Computed values

gaseous SeMe(NHMe) was studied in PBE0-D3(BJ), where its dipole moment equals 2.09 D, its HOMO energy equals -6.21 eV, its computed HOMO-LUMO gap equals 5.94 eV, its zero-point energy equals 240.8 kJ/mol, its standard entropy at 298 K equals 337 J/(mol K) and its harmonic wavenumber of the strongest infrared band equals 559 cm-1.